When LaScSi2O7 [C2, No. 5] is calculated with r2SCAN, the electron effective mass is 2.08 electron masses.
When VPtSSe3 [P3m1, No. 156] (biaxial ε_∥ = -3%, (0001) plane) is calculated with PBE+D3(BJ), the density of states within about 0.2 eV of the Fermi level is 0.422 states/eV per atom, the spin polarisation near the Fermi level is 64.66 %, the largest spin moment on one atom is 1.269 μB, the energy relative to the unstrained cell is 15.79 meV/atom and the mean in-plane stress, positive in tension is -4.255 GPa.
We ran SevenNet-l3i5 (machine-learned potential) on Ge3Si11 [R3m] and found that its volume is 21.1 Å³ per atom.
We ran LDA on alpha-SnO [P4/nmm] and found that its density of states within about 0.2 eV of the Fermi level is 0.057 states/eV per atom.
When bcc In (-2% strain applied along the [111] axis) is calculated with SevenNet-l3i5 (machine-learned potential), the energy relative to the unstrained cell is -0.073 meV/atom and the uniaxial stress, positive in tension is 0.036 GPa.
We ran PBE on NbVW2S4Se4 [P-6m2, No. 187] and found that its magnetic moment is 0.06 μB per atom.
When SrZn2As2 [P4/nmm, No. 129] is calculated with PBEsol, the density is 5.905 g/cm³, the mean distance to the nearest neighbour is 2.687 Å, the lattice constant a is 4.704 Å, the lattice constant c is 9.358 Å and the mean distance from the Zn site to its first shell of neighbours is 2.583 Å.
We ran PBEsol on Li2TaSbO6 [R-3, No. 148] and found that its lowest optical phonon at the zone centre (negative if imaginary) is -64.29 cm⁻¹.
When CaHfNi2C2 [P-4m2, No. 115] is calculated with PET-OMat-S (machine-learned potential), the shear modulus (Hill average) is 47.42 GPa, the Young's modulus (Hill average) is 126.4 GPa, the elastic constant C11 is 294.5 GPa, the elastic constant C12 is 78.80 GPa, the elastic constant C13 is 55.51 GPa and the elastic constant C33 is 195.7 GPa.
When SnC [P63mc] (-3% uniaxial strain along [1-100]) is calculated with PBEsol, the calculated band gap is 0.79 eV.
When MnS2 [Pa-3, No. 205] is calculated with MACE-MPA-0 (machine-learned potential), the formation energy is -0.50 eV per atom. Experimentally, MnS2 (hauserite, Pa-3) has a formation enthalpy of -223.8 kJ/mol (298.15 K).
We ran MEAM (force field) on Fe4Co3Ni [P4/mmm, No. 123] and found that its volume is 11.6 Å³ per atom.